First-principles data

1. an O vacancy with added 2 H near the interface of HfO2/SiO2 on Si0.75Ge0.25(001) strained to Si, 0.1 Å into the amorphous SiO2 from interface 1, the upper (001) face of Si0.75Ge0.25 against SiO2: hybrid DFT (HSE06) (remark: one site in one model; the passivant doesn't stay bonded at the defect; its depth differs with its charge) net spin magnetic moment in charge state +2 0.00 μB
2. N vacancy near the interface of a Si3N4 layer on the polar faces of GaN, depth 6.0 Å in GaN, interface 2 = N-polar (000-1) GaN meeting Si3N4, 4 Ga nearest neighbours: hybrid DFT (HSE06) (remark: one site in one model) net spin magnetic moment in charge state -1 0.00 μB, d(Ga–Ga), shortest across the vacancy in the -1 charge state 2.66 Å
3. Rh on W's site in free-standing monolayer 2H-WS2: hybrid DFT (HSE06) (remark: such sites, shapes and spins missed their lab check) total spin magnetization for charge state +2 1 μB, nearest-neighbour Rh–S distance in charge state +2 2.34 Å, Bader charge of the Rh atom in charge state +2 0.35 e, total spin magnetization for charge state +1 0.0 μB, nearest-neighbour Rh–S distance in charge state +1 2.29 Å, Bader charge of the Rh atom in charge state +1 0.30 e
4. As on Ga's site near the interface of Al2O3 on As-terminated In0.5Ga0.5As(001), 2.2 Å into the In0.5Ga0.5As from interface 2, the lower As-terminated (001) face of In0.5Ga0.5As against Al2O3, at a site bonded to 4 As: hybrid DFT (HSE06) (remark: one site in one model) net spin magnetic moment in charge state 0 0.00 μB, As–As bond length, the shortest bond of the As atom, in charge state 0 2.477 Å, q_IAO(As), charge state 0 0.18 e
5. chromium atom replacing tungsten in a free-standing 2H-WSe2 monolayer: hybrid DFT (HSE06) (remark: such sites, shapes and spins missed their lab check) total spin magnetization for charge state -2 2 μB, nearest-neighbour Cr–Se distance in charge state -2 2.46 Å, Bader charge of the Cr atom in charge state -2 1.14 e
6. interstitial hydrogen near the interface between amorphous ZrO2 and the underlying amorphous Al2O3, 2.2 Å inside a-Al2O3 from interface 1, coordinated by 1 O (q = +1) or 1 Al (q = -1): hybrid DFT (HSE06) (remark: one site in one model) net spin magnetic moment in charge state -1 0.00 μB, distance from the H atom to its nearest bonded neighbor, Al, in the -1 charge state 1.611 Å, q_IAO(H), charge state -1 -0.23 e
7. S vacancy (V_S) in a free-standing puckered GeS monolayer: hybrid DFT (HSE06) (remark: such sites, shapes and spins missed their lab check) total spin magnetization for charge state +2 0.0 μB, total spin magnetization for charge state +1 1 μB, total spin magnetization for charge state 0 0.0 μB, total spin magnetization for charge state -1 1 μB, total spin magnetization for charge state -2 0.0 μB
8. O vacancy–N complex near the amorphous Al2O3/bixbyite In2O3(001) interface, 0.0 Å past interface 1 into the bixbyite In2O3: hybrid DFT (HSE06) (remark: one site in one model) net spin magnetic moment in charge state +3 2 μB, distance from the N atom to its nearest bonded neighbor, O, in the +3 charge state 1.22 Å, q_IAO(N), charge state +3 -0.21 e, Hirshfeld spin moment of the O atom carrying the most spin, charge state +3 0.82 μB
9. a Si vacancy near the interface of SiO2 on Si0.75Ge0.25(001) strained to Si, 3.3 Å into the Si0.75Ge0.25 from interface 2, at a site bonded to 1 Ge + 3 Si: hybrid DFT (HSE06) (remark: one site in one model; the defect moves or rebonds away from this site) net spin magnetic moment in charge state +2 0.00 μB, shortest distance between neighboring atoms across the vacancy, Si-Ge, charge state +2 2.38 Å
10. an O vacancy with added H and F near the interface of amorphous Al2O3 on amorphous InGaZnO4, 0.4 Å into the amorphous Al2O3 from interface 2: hybrid DFT (HSE06) (remark: one site in one model) net spin magnetic moment in charge state +2 0.00 μB
11. S vacancy in the near-interface region of amorphous SiO2 on a single MoS2 layer, 1.5 Å into monolayer MoS2 from interface 2, site bonded to 3 Mo: HSE06+D3(BJ) (remark: one site in one model; the defect moves or rebonds away from this site) net spin magnetic moment in charge state +2 0.00 μB, d(Mo–Mo), shortest across the vacancy in the +2 charge state 3.30 Å
12. an N vacancy near the interface of Al2O3 on Al0.25Ga0.75N(0001), 6.1 Å into the Al0.25Ga0.75N from interface 2, the N face, (000-1), of Al0.25Ga0.75N against Al2O3, at a site bonded to 1 Al + 3 Ga: hybrid DFT (HSE06) (remark: one site in one model) net spin magnetic moment in charge state -1 0.00 μB, shortest distance between neighboring atoms across the vacancy, Al-Ga, charge state -1 2.68 Å
13. O_S defect in freestanding single-layer 2H-MoS2 at +4% biaxial strain: hybrid DFT (HSE06) (remark: such sites, shapes and spins missed their lab check) total spin magnetization for charge state 0 0.0 μB, nearest-neighbour O–Mo distance in charge state 0 2.07 Å, Bader charge of the O atom in charge state 0 -1.09 e
14. Si_Zn with added H near the a-Al2O3/a-InGaZn4O7 interface, 2.6 Å into the a-InGaZn4O7 from interface 1: hybrid DFT (HSE06) (remark: one site in one model) net spin magnetic moment in charge state +1 0.00 μB
15. O vacancy close to the o-Hf0.5Zr0.5O2(100)/a-SiO2 heterointerface, 1.8 Å from interface 1 on the o-Hf0.5Zr0.5O2 side, site with 2 Hf and 1 Zr neighbours: hybrid DFT (HSE06) (remark: one site in one model) net spin magnetic moment in charge state 0 0.00 μB, shortest distance between neighboring atoms across the vacancy, Zr-Hf, charge state 0 3.40 Å
16. Ga vacancy near the interface of Al2O3 on GaN(0001), 1.6 Å into the GaN from interface 2 (N-face (000-1) GaN against Al2O3), site bonded to 4 N: hybrid DFT (HSE06) (remark: one site in one model) net spin magnetic moment in charge state -2 1 μB, d(N–N), shortest across the vacancy in the -2 charge state 3.42 Å, Hirshfeld spin moment of the N atom carrying the most spin, charge state -2 0.78 μB